Hf4TeS3O20 [Pm] by LDA (remark: doubtful: it includes the strain energy of another functional's geometry) -> formation energy referenced to the Pnma phases of HfSO5 and HfTeO5 7.490 meV/atom